Computed values

Task: estimate the HSE06 on r2SCAN geometries result for a Zn atom (bonded to 3 O and 1 H; to 4 O without the defect; 1.68 Å from the defect) at interstitial H (charge -1; as H on metal; nearest metals Zn at 1.6 Å, Zn at 1.7 Å, Ga at 3.7 Å, In at 3.8 Å and Zn at 3.9 Å) in low-density a-InGaZnO4 model with ρ = 4.75 g·cm⁻³ (remark: such values missed their lab check; a learned potential made the glass; usually not the lowest form at this charge; includes a lasting rearrangement of the glass).
Answer: zinc-67 quadrupolar coupling C_Q 13.1 MHz